Formula  System  Method  Remark  Result
[Cu(H2O)6]²⁺ + HS⁻ = [Cu(HS)(H2O)4]⁺ + 2 H2O (aqueous)  ligand, in any protonation state: sulfide  r2SCAN-D4/SMD//B3LYP-D4 with 12 explicit outer waters  the same calculation in ωB97M-V/SMD missed its lab check; the method's mean absolute error on like measurements is 1.9 log units  log K for binding at 25 °C 9.3
TiN(100) (clean surface)  C atom (in C5H2F5O2; bonded to 2 F and C) of reacted hexafluoroacetylacetone (enol) (split into C5H2F5O2 (on Ti) and F (on Ti)), at a coverage of 0.86/nm²  r2SCAN+rVV10  other products may be lower  shortest C–F bond length 1.31 Å; largest bonded C–F distance 1.33 Å; bond distance R(C–C) 1.34 Å; z coordinate relative to the highest non-hydrogen atom of the slab without adsorbate 3.4 Å
amorphous form of InGaZnO4  Ga atom (bonded to 4 O; 3.32 Å from the defect) at an O vacancy holding two H (charge 0; as two H on metals; the missing O was bonded to 2 In and 1 Zn; nearest metals In at 2.0 Å, In at 2.4 Å, Zn at 3.2 Å, Ga at 3.3 Å and Ga at 3.6 Å)  HSE06 on r2SCAN geometries  such values missed their lab check; a learned potential made the glass; the sign means little, as η is near 1  ⁷¹Ga C_Q -12.7 MHz
the gas-phase dissociative electron attachment e⁻ + n-C5H12 → nPr⁻ + C2H5  parent molecule: pentane  PBE0-D3(BJ)//ωB97X-D3(BJ)  not checked against measurements  thermochemical reaction threshold ΔE(0 K) 3.75 eV
the gas-phase dissociation WOCl4(PMe3)⁻ → WCl4(PMe3) + O⁻  -  ωB97M-V//ωB97X-D3(BJ)  not checked against measurements  dissociation energy D_0 7.24 eV
clean (110)-oriented NiAl surface  reaction aniline → C6H6N* + H* (by C-H scission), lateral cell area: 0.92 nm²  RPBE//r2SCAN+rVV10  not checked against measurements  final-state energy with products adsorbed, relative to reactants at infinite separation 0.77 eV
gaseous MoMeF2⁺  triplet, cation of: difluoro(methyl)molybdenum  PBE0-D3(BJ)//ωB97X-D3(BJ)  the singlet is spin-contaminated, so the true gap is probably about twice this  E(singlet) − E(triplet) 0.35 eV
loss of one H atom from adsorbed CH2CHCHCH2 to the Rh(111) surface, leaving CH2CHCHCH* and H*  -  optB88-vdW//rev-vdW-DF2  not checked against measurements  reaction energy with each species adsorbed separately -0.01 eV